Simulation summary

Calculations on an unsupported (001) nanosheet comprising 6 cationic layers of orthorhombic Pca21-ZrO₂ (polar axis c, bare, faces named by its polarization as cut) with PBEsol on r2SCAN+rVV10 geometries (remark: not checked against measurements) yield an energy of the crystal that it was cut from relative to the bulk monoclinic (P21/c) phase of 52.3 meV per cation.